Relaxed structures from a DFT study of a free-standing 2.32 nm thick (0001) film of VSi2 (P6222); 11 atomic layers

They can include metastable forms, forms that only their symmetry keeps from distorting, and reference structures, such as a clean host or a free molecule. Many lattices were held, and may come from another functional.

A film (22 Si and 11 V atoms), relaxed in PBEsol:
33
Lattice="4.5326 0 0 2.2663 3.9254 0 0 0 36.1" pbc="T T F"
Si 4.558 1.338 7.464
Si 2.241 2.587 7.464
V 2.266 0 7.596
Si 3.431 0.642 9.611
V 1.133 1.963 9.645
Si 3.368 3.283 9.611
Si 1.115 0.633 11.731
V 3.399 1.963 11.728
Si 5.684 3.292 11.731
V 2.266 0 13.838
Si 4.535 1.282 13.835
Si 2.264 2.644 13.835
Si 3.424 0.64 15.943
V 1.133 1.963 15.944
Si 3.375 3.285 15.943
Si 1.11 0.641 18.05
V 3.399 1.963 18.05
Si 5.689 3.285 18.05
V 2.266 0 20.156
Si 4.532 1.28 20.157
Si 2.267 2.645 20.157
Si 3.422 0.639 22.265
V 1.133 1.963 22.262
Si 3.377 3.286 22.265
Si 1.106 0.649 24.369
V 3.399 1.963 24.372
Si 5.693 3.276 24.369
V 2.266 0 26.455
Si 4.527 1.275 26.489
Si 2.272 2.65 26.489
V 1.133 1.963 28.504
Si 3.361 0.647 28.636
Si 3.438 3.278 28.636

A film (22 Si and 11 V atoms), relaxed in r2SCAN:
33
Lattice="4.5326 0 0 2.2663 3.9254 0 0 0 36.1" pbc="T T F"
Si 4.553 1.342 7.457
Si 2.246 2.584 7.457
V 2.266 0 7.589
Si 3.436 0.638 9.607
V 1.133 1.963 9.643
Si 3.363 3.287 9.607
Si 1.112 0.631 11.731
V 3.399 1.963 11.725
Si 5.687 3.295 11.731
V 2.266 0 13.839
Si 4.534 1.276 13.836
Si 2.265 2.649 13.836
Si 3.429 0.638 15.945
V 1.133 1.963 15.944
Si 3.37 3.288 15.945
Si 1.105 0.638 18.05
V 3.399 1.963 18.05
Si 5.694 3.287 18.05
V 2.266 0 20.156
Si 4.532 1.275 20.155
Si 2.267 2.651 20.155
Si 3.427 0.637 22.264
V 1.133 1.963 22.261
Si 3.372 3.289 22.264
Si 1.102 0.647 24.369
V 3.399 1.963 24.375
Si 5.697 3.278 24.369
V 2.266 0 26.457
Si 4.528 1.269 26.493
Si 2.271 2.657 26.493
V 1.133 1.963 28.511
Si 3.36 0.653 28.643
Si 3.439 3.272 28.643

A film (22 Si and 11 V atoms, net moment 4.7 μB), relaxed in r2SCAN:
33
Lattice="4.5326 0 0 2.2663 3.9254 0 0 0 36.1" pbc="T T F"
Si 4.557 1.332 7.466
Si 2.242 2.593 7.466
V 2.266 0 7.55
Si 3.434 0.644 9.613
V 1.133 1.963 9.627
Si 3.365 3.281 9.613
Si 1.108 0.635 11.728
V 3.399 1.963 11.729
Si 5.691 3.29 11.728
V 2.266 0 13.835
Si 4.535 1.278 13.839
Si 2.264 2.648 13.839
Si 3.427 0.638 15.943
V 1.133 1.963 15.945
Si 3.372 3.287 15.943
Si 1.106 0.638 18.05
V 3.399 1.963 18.05
Si 5.693 3.287 18.05
V 2.266 0 20.155
Si 4.533 1.277 20.157
Si 2.266 2.649 20.157
Si 3.425 0.637 22.261
V 1.133 1.963 22.265
Si 3.374 3.288 22.261
Si 1.104 0.642 24.372
V 3.399 1.963 24.371
Si 5.694 3.283 24.372
V 2.266 0 26.473
Si 4.524 1.274 26.487
Si 2.275 2.651 26.487
V 1.133 1.963 28.55
Si 3.367 0.645 28.634
Si 3.432 3.28 28.634
